Simulation summary

NiCu8P3 (P63, hexagonal), (0001) surface plane, no spin by r2SCAN => surface energy per unit area 0.6 J/m²
La2O (P4/mmm, tetragonal), (001) surface plane by r2SCAN => surface energy per unit area 0.8 J/m²
Ni6IrCu (Fm-3m), (100) surface by r2SCAN => surface energy per unit area 2.5 J/m²
Ti2CBi2 (R-3m, rhombohedral), (0001) surface plane by r2SCAN => surface energy per unit area 0.1 J/m²
α-gallium germanium telluride, (0001) surface plane by r²SCAN+D4 => surface energy per unit area 0.1 J/m²
Zr2Fe2GeSi (Pmc21), (010) surface by r2SCAN => surface energy per unit area 2.3 J/m²
BePdCl6 (P1, triclinic), (1-10) surface plane by r2SCAN => surface energy per unit area 0.0 J/m²
In3GaN4 (P63mc, hexagonal), (10-10) surface plane by r²SCAN+rVV10 => surface energy per unit area 1.7 J/m²
ReIr4 (I4/m, tetragonal), (231) surface plane by r2SCAN => surface energy per unit area 3.0 J/m²
sulfuryl fluoride (Fmm2, orthorhombic), (010) surface plane by r²SCAN+rVV10 => surface energy per unit area 0.1 J/m²
BaSrScGaSnO3 (Pbcm), (100) surface by r2SCAN => surface energy per unit area 0.8 J/m²
BeGeSi29N40 (Pm), (10-1) surface by r2SCAN (remark: may be polar) => surface energy per unit area 2.5 J/m²
chalcopyrite copper gallium sulfide, (101) surface plane by r2SCAN => surface energy per unit area 0.6 J/m²
NiPd4Cu (P-3m1), (01-12) surface by r2SCAN => surface energy per unit area 1.6 J/m²
TaGaAs (C2/m, monoclinic), (40-3) surface plane by r2SCAN => surface energy per unit area 1.2 J/m²
CoNiB2 (P21/m, monoclinic), (102) surface plane, no spin by r2SCAN => surface energy per unit area 2.4 J/m²
W3Ni2N (P4132, cubic), (211) surface plane, no spin by r2SCAN => surface energy per unit area 3.1 J/m²
Ho2ScHfRe6Os2 (P3m1), (0001) surface by r2SCAN => surface energy per unit area 2.5 J/m²
CuBS2 (Cmc21, orthorhombic), (110) surface plane by r²SCAN+rVV10 => surface energy per unit area 0.3 J/m²
GeH2TeO6 (P1, triclinic), (-111) surface plane by r²SCAN+D4 => surface energy per unit area 0.6 J/m²
CsRbPdGe2 (P42/mcm), (110) surface by r²SCAN+rVV10 (remark: perhaps lowered by a distortion) => surface energy per unit area 0.1 J/m²
D019 yttrium trialuminide, (10-10) surface plane by r2SCAN => surface energy per unit area 1.1 J/m²
WRe2N (P-6m2, hexagonal), (0001) surface plane by r2SCAN => surface energy per unit area 1.6 J/m²
La3Ni2PtAl3 (P-62m), (21-31) surface, no spin by r2SCAN => surface energy per unit area 1.2 J/m²